HSE06 hybrid DFT predicts that a Ga vacancy with added 3 H near the interface of amorphous SiO2 on amorphous InGaZnO4 (model 2) (in the amorphous InGaZnO4, 2.4 Å away from interface 1) (remark: one site in one model; includes a wider rearrangement of the stack; not checked against measurements) has an E_bind(3 H) referenced to free atoms, positive for binding, q = +1 for both initial and final states of 11.12 eV and a total detachment energy of 3 H to free atoms, Fermi level at midgap of amorphous InGaZnO4 of 12.44 eV.

r2SCAN meta-GGA gives an In vacancy with added 3 H near the interface of amorphous Al2O3 on bixbyite In2O3(001) (3.7 Å into the bixbyite In2O3 from interface 1) (remark: one site in one model; not checked against measurements) an E_bind(3 H) referenced to free atoms, positive for binding, q = 0 for both initial and final states of 15.02 eV, a binding energy (positive if bound) relative to 3 free H atoms (Fermi level at the VBM of bixbyite In2O3) of 15.02 eV, a binding energy (positive if bound) relative to 3 free H atoms (Fermi level at mid-gap of bixbyite In2O3) of 15.02 eV and a binding energy (positive if bound) relative to 3 free H atoms (Fermi level at the CBM of bixbyite In2O3) of 13.15 eV.

HISS gives a near-interface Ga vacancy with 3 added H in an amorphous Al2O3/amorphous InGaZnO4 stack (in the amorphous InGaZnO4, 0.4 Å away from interface 1) (remark: one site in one model; the defect moves or rebonds away from this site; includes a wider rearrangement of the stack; not checked against measurements) an E_bind(3 H) referenced to free atoms, positive for binding, q = +3 for both initial and final states of 13.45 eV and a binding energy against dissociation into 3 free H atoms (positive = bound), at EF = EV of amorphous InGaZnO4 of 16.06 eV.

HSE06 hybrid DFT predicts that a Si vacancy with added 3 H near the interface of SiO2 on Si(001) (model 3) (in the silicon, 3.4 Å away from interface 1) (remark: one site in one model; includes a wider rearrangement of the stack; not checked against measurements) has an E_bind(3 H) referenced to free atoms, positive for binding, q = -1 for both initial and final states of 8.75 eV and a binding energy (positive if bound) relative to 3 free H atoms (Fermi level at the CBM of Si) of 8.75 eV.

HSE06 hybrid DFT gives indium vacancy with 3 incorporated hydrogen atoms near the interface of amorphous HfO2 on amorphous In3GaZn2O8 (in the amorphous In3GaZn2O8, 3.2 Å away from interface 1) (remark: one site in one model; not checked against measurements) a total detachment energy of 3 H to free atoms, Fermi level at midgap of amorphous In3GaZn2O8 of 13.28 eV and a total energy gain from adding 3 free H atoms, with the Fermi level at the bottom of the conduction band of amorphous In3GaZn2O8 of 11.10 eV.

r2SCAN meta-GGA gives a near-interface Ga vacancy with 3 added H in an amorphous HfO2/amorphous InGa3Zn2O8 stack (in the amorphous InGa3Zn2O8, 3.0 Å away from interface 1) (remark: one site in one model; the defect moves or rebonds away from this site; includes a wider rearrangement of the stack; an unsure charge correction; not checked against measurements) an E_bind(3 H) referenced to free atoms, positive for binding, q = +2 for both initial and final states of 13.31 eV.